* Cd4BeTe5 (space group I-4): r2SCAN+rVV10 net magnetic moment μ 0.00 μ_B/atom
* WPt3 (space group P-3m1): r2SCAN net magnetic moment μ 0.00 μ_B/atom